Simulation summary

crystal & case & theory & remark & result \\
\hline
β-trisilicon tetranitride & Ge substituting for N, charge -2, spin 1/2, on the N site with 3 Si at a mean 1.74 Å, about Cs symmetry, nucleus: Si with 4 N at 1.72 to 1.74 Å, 4.54 Å from the atom with the most spin & HSE06 & this charge is never the stable one & net spin within the atom's Voronoi cell 0.019 electrons; l = 0 projected spin population in the atom's PAW sphere 0.006 electrons; p contribution to the site's PAW-sphere spin magnetisation 0.009 electrons; d contribution to the site's PAW-sphere spin magnetisation 0.002 electrons \\
amorphous 3:1:2 indium-gallium-zinc oxide & Zn atom (bonded to 4 O; 3.82 Å from the defect) at an O vacancy (charge +2; the missing O was bonded to 1 In, 2 Ga and 1 Zn; nearest metals Zn at 2.0 Å, In at 2.1 Å, Ga at 2.2 Å, Ga at 2.3 Å and In at 3.7 Å) & LAK on r²SCAN geometries & such values missed their lab check; a learned potential made the glass; includes a lasting rearrangement of the glass & ⁶⁷Zn quadrupole coupling constant (C_Q) 12.7 MHz \\
dipolar dissociation (DD) channel e + C$_{6}$F$_{12}$O → F⁻ + [CF$_{3}$CF$_{2}$C(O)C(CF$_{3}$)$_{2}$]⁺ + e (gas phase, rearranged cation) & parent molecule: perfluoro(2-methyl-3-pentanone) & B2GP-PLYP-D3(BJ)//ωB97X-D3(BJ) & not checked against measurements & thermodynamic energy threshold E$_{thr}$ at 0 K 9.03 eV \\
hexacoordinate site on the (01-12) face of GaF$_{3}$ & reaction Ga* + 3 F* + SiCl4(g) → Ga vacancy + GaF2Cl(g) + SiFCl3(g) at a top Ga atom (originally bonded to 6 F), cell area 2.01 nm² & HSE06-D3(BJ)//r²SCAN+rVV10 & r2SCAN+rVV10 missed its lab check on which materials etch & overall reaction energy per atom removed 3.20 eV \\
monolayer H-MoTe2 on a polar monolayer of α-In2Se3-type Ga2S3 & 1×1 on 1×1 cells, the polar layer strained to fit, the polar layer's dipole away from H-MoTe2, which lies on its sixfold side & r²SCAN+rVV10 & not checked against measurements & VBM at K relative to the vacuum level above -5.088 eV; VBM weight on layer 1 from the bottom 1 %; VBM weight on layer 2 from the bottom 99 %; conduction band edge at M with respect to the vacuum level above the slab -4.768 eV; fraction of the CBM state localized on layer 1 from the bottom 95 %; fraction of the CBM state localized on layer 2 from the bottom 5 % \\
MnP-type NiSi(010) / 4 atomic planes of bcc Ta(110) / bcc W(110) junction & stack listed bottom to top, 3:11:12 surface unit cells, maximum strain 0.9%, twist between close-packed rows of successive crystals 7° then 29° & r2SCAN & this method missed its lab check; an idealized interface; a lower structure may exist & work of adhesion (between the lower NiSi and the Ta) 4.19 J/m²; Dupré work of adhesion of the Ta/upper W interface 5.05 J m⁻² \\
amorphous In-Ga-Zn oxide (In:Ga:Zn = 2:1:1) & In atom (bonded to 5 O at 2.07 to 2.22 Å), defect-free, quenched sample 1 & LAK on r²SCAN geometries & such values missed their lab check, which had only other elements; a learned potential made the glass & C_Q (e²qQ/h) of ¹¹⁵In -129 MHz \\
the reaction CH3C(O)O* + O* → CH2C(O)O* + OH* on Mo(321) & - & r²SCAN+rVV10//rev-vdW-DF2 & the same calculation in rev-vdW-DF2 missed its lab check & activation energy E$_{a}$ (reference: reactants adsorbed separately) 1.23 eV \\